First-principles data

compound; case; functional; remark; change in transition-state energy from the clean surface, with both energies relative to the gas [eV]
reaction Ru(cymene)(chd)* → Ru(cyclo[C(CH(CH3)2)CHCHC(CH2)CHCH])(chd)* + H* on Ru(0001) precovered with 5.0 O per nm²; 1.59 nm² cell, chd: 1,3-cyclohexadiene, cymene: p-cymene; RPBE//rev-vdW-DF2; -; 0.43
reaction Rh(EtCp)(chd)* → Rh(cyclo[C(CHCH3)CHCHCHCH])(chd)* + H* on Rh(211) precovered with 7.9 O per nm²; 1.78 nm² cell, chd: 1,3-cyclohexadiene; RPBE//rev-vdW-DF2; "the layer rearranges into a higher form than its reference, and a lower one may exist; it binds differently on the clean surface"; 2.17
reaction IrCp(CO)2* → Ir(CO)2* + (Cp)* on Ir(111) precovered with 7.4 O per nm²; 1.61 nm² cell; optB88-vdW//rev-vdW-DF2; "the same calculation in rev-vdW-DF2 missed its lab check on clean surfaces' barriers; the barrier may be far too high, as the path may not begin at the reactant's lowest pose; DFT didn't follow the whole path; it binds differently on the clean surface"; 1.97
reaction Mo(PhEt)2* + O* → Mo(cyclo[C(CHCH3)CHCHCHCHCH])(PhEt)* + OH* on Mo(321) precovered with 7.8 O per nm²; 1.67 nm² cell, PhEt: ethylbenzene; RPBE//rev-vdW-DF2; "the barrier may be far too high, as the path may not begin at the reactant's lowest pose; the clean surface was searched harder than the layer; only an estimate, as no saddle converged; it binds differently on the clean surface; the clean surface's cell may differ in width"; 4.30
the reaction Ni(EtCp)2* → Ni(EtCp)* + (EtCp)* on Ni/Si-terminated NiSi(111) precovered with 3.9 I per nm²; 1.54 nm² cell; r2SCAN+rVV10//rev-vdW-DF2; "the same calculation in rev-vdW-DF2 missed its lab check on clean surfaces' barriers; the barrier may be too high, as the path starts above the reactants' lowest state; the clean surface's value is doubtful"; 1.17
step MoBr4* + H* -> MoBr3* + HBr* on Si-terminated tetragonal MoSi2(112) at 7.3 H per nm² precoverage; 1.24 nm² cell; rev-vdW-DF2; "this method missed its lab check on clean surfaces' barriers; the layer rearranges into a higher form than its reference, and a lower one may exist; only an estimate, as no saddle converged; the clean surface's value is doubtful"; 1.89
reaction Ti(N(CH3)2)3(Cp)* → Ti(cyclo[CCHCHCHCH])(N(CH3)2)3* + H* on Si-terminated C54-TiSi2(111) precovered with 8.8 Cl per nm²; 1.82 nm² cell; optB88-vdW//rev-vdW-DF2; "the same calculation in rev-vdW-DF2 missed its lab check on clean surfaces' barriers; the surface itself rearranges; counts from the reactant's rearranged layer; the top may be too high, as its layer is in a higher form than the reactant's; may include a further rebuilding of the surface; the clean surface was searched harder than the layer; it binds differently on the clean surface"; 2.14
the reaction SiH2I2* → SiH2I* + I* on Co/Si-terminated CoSi(100) precovered with 0.6 iPr-dad per nm²; 1.56 nm² cell, iPr-dad: 1,4-diisopropyl-1,4-diazabutadiene; rev-vdW-DF2; "this method missed its lab check on clean surfaces' barriers; the clean surface's value is doubtful; the clean surface's cell may differ in width"; -0.09
surface reaction Al(CH3)3* → Al(CH3)2* + CH3* on NiAl(110) (Al/Ni termination) precovered with 1.2 iPr-dad/nm²; 1.64 nm² cell, iPr-dad: 1,4-diisopropyl-1,4-diazabutadiene; rev-vdW-DF2; "this method missed its lab check on clean surfaces' barriers; the clean surface's cell may differ in width"; -0.05